formula; theory; remark; work of interfacial separation [J m⁻²]
ScAlN2(010) [wurtzite (10-10)] covered by lanthanum antimonide (100); r2SCAN+rVV10; this method failed a lab check: work of separation; 1.04